Calculations on interstitial Sb in Na3SbO3 (I-43m) with r2SCAN with HSE06 band edges (remark: further charges may be stable) yield a full width at half maximum of the emission band at 300 K for electron capture at charge +1 of 0.62 eV.
With DFT-HSE06, we obtain for a (11-26) slab of Li7 Nb1 O6 (R3) (O-terminated, with LiO beneath, from the bulk band edges) an ionisation energy of 6.10 eV.